With rev-vdW-DF2, we obtain for CH3C(O)CHC(CH2)O(ads) → CH3C(O)CHCCH2(ads) + O(ads) on the Mo(321) surface (remark: not checked against measurements) a reaction energy (each species adsorbed separately) of -1.24 eV.
With rev-vdW-DF2, we obtain for CH3CH2CH2(ads) → CH3CHCH2(ads) + H(ads) on the Ru(10-15) surface (remark: not checked against measurements) a reaction energy (each species adsorbed separately) of -0.57 eV.